## trigonal Mo2Nb2S3Se5 (P3m1), As_Se defect (site 2 of 5), substitution level 1/15
rVV10 results
substitutional energy: 1.33 eV